First-principles data

Compound; Symmetry; System; Method; Remark; Average volume per atom [Å3/atom]
YBi15O24; Pm; -; r²SCAN; -; 17.1
Zr₀.₅Hf₀.₅S₃; #11; random solid solution; r²SCAN+rVV10; -; 20.7
Al0.75Sc0.25B2; P6/mmm; random alloy; r²SCAN; -; 8.8
Ru₀.₁₃₃Ga₀.₈₆₇Sb; #216; random solid solution; r²SCAN+rVV10; -; 28.0
Sc₀.₅Mn₀.₅IrSi; #62; random solid solution; r²SCAN; -; 15.2
Co₀.₁₂₅In₀.₈₇₅Sb; #216; random solid solution; r²SCAN+rVV10; -; 33.2
Au₀.₇₅Cu₁.₂₅O; #224; random solid solution; r²SCAN; -; 14.5
Bi₁.₈La₀.₂Sn₂O₇; #227; random solid solution; r²SCAN; The cell didn't keep the structure that is given, since the atoms of one kind of site moved 0.35 Å together, so its values are those of a distorted form; 14.0